| Compound | Space group | Case | Method | Remark | Result |
|---|---|---|---|---|---|
| MgV6O5F19 | P1 | - | a test of r2SCAN+U's magnetic order (no splitting calculated) | not an altermagnet | mean altermagnetic splitting in HSE06 0.000 eV |
| Ba8SrB6N12 | Pm-3m | - | HSE06 hybrid DFT | - | calculated band gap 3.21 eV |
| monoclinic CuMnO2 | - | transition: Néel | HSE06 fit to orders | - | mean-field Néel temperature by the fit to orders in HSE06 149 K; Curie-Weiss temperature by the fit to orders in HSE06 -164 K; magnon bandwidth by the fit to orders in HSE06 19 meV; magnon speed by the fit to orders in HSE06 8.2 km/s |
| CuAuSn | I4/mmm | - | r2SCAN+rVV10 | - | bulk modulus 112 GPa |